We ran r2SCAN+rVV10 on one H2 molecule in Al2O3 with an amorphous structure (lowest-energy site in one cell, centered 2.5 Å from the nearest atom of the pristine glass, shortest contact H–O 2.28 Å) (remark: not checked against measurements; a learned potential made the glass) and found that its E_sol (vs. free gas, < 0 if bound) is 0.17 eV and its vibrational zero-point contribution to the solution energy E_sol is 0.13 eV.
We ran PBEsol on r2SCAN geometries on an extra Mo atom in amorphous Ni60Nb40 (relaxed from the largest voids, mean over sites) (remark: not checked against measurements; a learned potential made the glass) and found that its solution energy referenced to bulk Mo is 0.81 eV.
When one He atom in amorphous silicon oxycarbide with 9% C and no H (modelled as Si42C10O64) (at one cell's lowest site, centred 2.97 Å from the nearest atom of the undisturbed glass, closest contacts He to O 2.98 Å and He to O 2.98 Å) is calculated with rev-vdW-DF2 on r2SCAN+rVV10 geometries (remark: not checked against measurements; the glass is a bond-switching model), the E_sol (vs. free gas, < 0 if bound) is -0.05 eV.
We ran RPBE on r2SCAN geometries on Pt on N's site in Ti2N [P42/mnm] (remark: not checked against measurements) and found that its Pt impurity formation energy, referenced to bulk Pt and N2 is 5.84 eV.
We ran r2SCAN+rVV10 on r2SCAN geometries on a single interstitial Al atom in a-La2Si2O7 (charge q = +3, E_F − E_VBM = E_g/2, mean of the per-cell minimum-energy sites) (remark: not checked against measurements; a learned potential made the glass) and found that its solution energy referenced to bulk Al is -3.33 eV and its E_sol (ref. free Al atom) is -7.07 eV.
We ran PBEsol on rescaled RPBE geometries on B at a vacancy trap site in Co [P63/mmc] (FM, B with 12 Co neighbors, vacancy formation energy included, B chemical potential from B2H6/H2) (remark: not checked against measurements) and found that its dissolution energy neglecting zero-point vibrations is 0.79 eV and its dissolution energy with RPBE zero-point correction is 0.38 eV.
When Ru in an interstitial position (Ru_i) in HfN (hafnium nitride) [Fm-3m] is calculated with r²SCAN (remark: not checked against measurements; it pushes an atom of N off its site), the solution energy of Ru relative to bulk Ru is 9.14 eV.
We ran r2SCAN+rVV10 on one N2 molecule in HfSiO4 with an amorphous structure (lowest-energy site in one cell, centered 2.59 Å from the nearest atom of the pristine glass, shortest contact N–O 2.65 Å) (remark: not checked against measurements; a learned potential made the glass) and found that its E_sol (vs. free gas, < 0 if bound) is -0.03 eV and its vibrational zero-point contribution to the solution energy E_sol is 0.05 eV.
We ran RPBE on rescaled r2SCAN geometries on F in an interstitial position (F_i) in Pt [Fm-3m] (preferred site, F with 4 Pt nearest neighbors, HF as F source and H2 as by-product) (remark: not checked against measurements; run without spin, though r2SCAN would give the crystal moments) and found that its dissolution energy neglecting zero-point vibrations is 5.32 eV and its zero-point-corrected dissolution energy (zero-point term from r²SCAN) is 5.27 eV.
When Ni in an interstitial position (Ni_i) in Ta [Im-3m] is calculated with RPBE on r2SCAN geometries (remark: not checked against measurements), the solution energy of Ni relative to bulk Ni is 2.42 eV.
When interstitial Si in W2C [P-31m] is calculated with RPBE on r2SCAN geometries (remark: not checked against measurements), the solution energy of Si relative to bulk Si is 4.02 eV.
When an added La atom in organosilicate glass (SiCOH), methyl-to-silicon ratio 2:3 (charge q = +1, E_F − E_VBM = E_g/2, mean of the per-cell minimum-energy sites) is calculated with DD-PBE0 on r2SCAN geometries (remark: not checked against measurements; the glass is a bond-switching model), the E_sol (ref. free La atom) is -5.01 eV.
When one Ar atom in amorphous organosilicate dielectric (SiCOH) with a CH2 bridge fraction of 0.25 (model composition Si32C16O48H32) (lowest-energy site in one cell, centered 3.32 Å from the nearest atom of the pristine glass, shortest contact Ar–H 3.33 Å) is calculated with r2SCAN+rVV10 (remark: not checked against measurements; the glass is a bond-switching model), the E_sol (vs. free gas, < 0 if bound) is -0.22 eV and the vibrational zero-point contribution to the solution energy E_sol is 0.00 eV.
We ran optB86b-vdW on r2SCAN geometries on Cu on Mo's site in MoSi2 [I4/mmm] (rich limits set by the pure elements or spontaneous vacancies, ignoring other compounds) (remark: not checked against measurements; may not be converged with the cell's size) and found that its Cu impurity formation energy in the Mo-rich limit, referenced to bulk Cu is 3.13 eV and its Cu impurity formation energy in the Si-rich limit, referenced to bulk Cu is 1.75 eV.
We ran PBEsol on r2SCAN geometries on an extra Mo atom in amorphous Ru70Ta30 (relaxed from the largest voids, mean over sites) (remark: not checked against measurements; a learned potential made the glass) and found that its solution energy referenced to bulk Mo is 0.20 eV.
We ran PBEsol on r2SCAN geometries on an extra Zn atom in amorphous ZrO2 (charge +2, Fermi level at mid-gap, mean over cells' lowest sites) (remark: not checked against measurements; a learned potential made the glass) and found that its solution energy referenced to bulk Zn is -0.97 eV and its E_sol (ref. free Zn atom) is -2.55 eV.
When Co incorporated on the Mo sublattice (Co_Mo) in Mo2C (molybdenum carbide) [Pbcn] is calculated with RPBE on r2SCAN geometries (remark: not checked against measurements), the Co impurity formation energy, referenced to bulk Co and bulk Mo is 1.09 eV.
When one Ar atom in Si28B24N54C8H10 model of amorphous SiBCN with 8 at.% hydrogen (lowest-energy site in one cell, centered 3.04 Å from the nearest atom of the pristine glass, shortest contact Ar–H 3.03 Å) is calculated with r2SCAN+rVV10 (remark: not checked against measurements; the glass is a bond-switching model), the E_sol (vs. free gas, < 0 if bound) is -0.30 eV and the vibrational zero-point contribution to the solution energy E_sol is 0.01 eV.
When F trapped at a vacancy of N in TiN [Fm-3m] (F next to 6 Ti and 12 N, including the vacancy's formation, F taken from F2 gas, removed N referred to the pure element) is calculated with RPBE on rescaled r2SCAN geometries (remark: not checked against measurements), the dissolution energy neglecting zero-point vibrations is -0.56 eV and the zero-point-corrected dissolution energy (zero-point term from r²SCAN) is -0.54 eV.
When Co incorporated on the Ta sublattice (Co_Ta) in Ta2N (tantalum nitride) [P-31m] is calculated with optB86b-vdW on r2SCAN geometries (remark: not checked against measurements), the Co impurity formation energy, referenced to bulk Co and bulk Ta is 2.35 eV.
We ran r²SCAN on the V_Nb–F complex in Nb-Al compound NbAl3 [I4/mmm] (F coordinated by 2 Al, vacancy formation energy included, F referenced to F2 gas and removed Nb to elemental Nb) (remark: not checked against measurements) and found that its dissolution energy neglecting zero-point vibrations is -0.29 eV and its heat of solution with zero-point correction is -0.27 eV.
When interstitial F in Mo [Im-3m] (most stable site, F next to 4 Mo, F taken from F2 gas) is calculated with r2SCAN+rVV10 on rescaled r2SCAN geometries (remark: not checked against measurements), the dissolution energy neglecting zero-point vibrations is 1.40 eV and the zero-point-corrected dissolution energy (zero-point term from r²SCAN) is 1.46 eV.
When Ga incorporated on the Al sublattice (Ga_Al) in Cu-Al compound CuAl2 [I4/mcm] (rich conditions defined by equilibrium with the elemental solids or by vacancy formation energies falling to zero, other intermetallic or compound phases disregarded) is calculated with r²SCAN (remark: not checked against measurements), the Ga impurity formation energy in the Cu-rich limit, referenced to bulk Ga is -0.01 eV and the Ga impurity formation energy in the Al-rich limit, referenced to bulk Ga is 0.23 eV.
When a single interstitial Na atom in a-InGaZnO4 (charge q = +1, E_F − E_VBM = E_g/2, mean of the per-cell minimum-energy sites) is calculated with r²SCAN (remark: not checked against measurements; a learned potential made the glass), the solution energy referenced to bulk Na is -2.79 eV and the E_sol (ref. free Na atom) is -3.87 eV.